When Sr10MgRu4O20 (I4/m) is calculated with r²SCAN + SOC, the MAE per unit volume is 1.29 MJ/m³ and the MCA energy is 0.96 meV per magnetic atom. When KPbFe2Cl8 (P1) is calculated with r²SCAN+U+rVV10, the d_NN(Fe–Cl) is 2.21 angstrom, the d_NN(Pb–Cl) is 2.77 angstrom and the d_NN(K–Cl) is 3.04 angstrom. When Y2MgHfO6 (R3) is calculated with r2SCAN, the bulk/shear modulus ratio is 1.89, the longitudinal sound velocity is 6.14 km/s, the S-wave velocity V_S is 3.42 km/s, the average speed of sound is 3.80 km/s, the θ_Debye is 486 K and the minimum lattice contribution to the thermal conductivity is 1.3 W m⁻¹ K⁻¹. When TaCo4Ir (F-43m) is calculated with r2SCAN, the N(E_F) with SOC is 0.80 per eV per atom and the E_coh (SOC) is 5.61 eV per atom. We ran r²SCAN + SOC on Bi2Pd(SeO3)4 (P21/c) and found that its SOC-induced valence-band spin splitting is 0.00 meV, its spin-splitting parameter α of the valence band is 0.00 eV Å, its energy separation of the spin-split conduction bands is 0.00 meV and its spin-splitting coefficient α_CB is 0.00 eV Å. When PtH14C10O4 (P-1) is calculated with r²SCAN+rVV10, the average net Bader charge per Pt atom is 0.98 e, the average net Bader charge per H atom is 0.05 e, the average net Bader charge per C atom is 0.28 e and the average net Bader charge per O atom is -1.13 e. When Hf3Mo2Au (P4/mmm) is calculated with r2SCAN, the electric field gradient (EFG) V_zz at molybdenum nuclei is 6.28 ×10²¹ V/m², the molybdenum electric field gradient (EFG) asymmetry parameter is 0.00, the magnitude of the Mo quadrupole coupling constant is 3.34 MHz and the highest NQR transition frequency for Mo is 1.00 MHz. We ran r²SCAN+rVV10 shifted to the HSE06 gap on C13H14ClN (P2_1) and found that its direct absorption onset at α = 1 μm⁻¹ is 3.60 eV, its computed absorption onset relative to the band gap is 0.00 eV, its direct absorption onset at α = 10 μm⁻¹ is 3.84 eV, its coefficient of direct absorption for 589 nm light is 0.00 per μm and its ideal solar cell efficiency η (thickness L = 0.5 μm, direct absorption) is 0.9 %. When ScTiFe4 (F-43m) is calculated with r2SCAN, the interband contribution to ε_2 at 3 eV is 15 and the interband contribution to ε_2 at 5 eV is 8.3. When LiInBr4 (P-42c) is calculated with r²SCAN+rVV10 shifted to the HSE06 gap, the direct absorption onset at α = 1 μm⁻¹ is 4.11 eV, the computed absorption onset relative to the band gap is 0.03 eV, the direct absorption onset at α = 10 μm⁻¹ is 4.60 eV, the coefficient of direct absorption for 589 nm light is 0.00 per μm and the ideal solar cell efficiency η (thickness L = 0.5 μm, direct absorption) is 0.0 %. We ran r2SCAN on ZrNiZnAl (F-43m) and found that its interband contribution to ε_2 at 3 eV is 19 and its interband contribution to ε_2 at 5 eV is 11. We ran r2SCAN on La8Al2Ge (C2/m) and found that its DOS at E_F is 0.84 per eV per atom.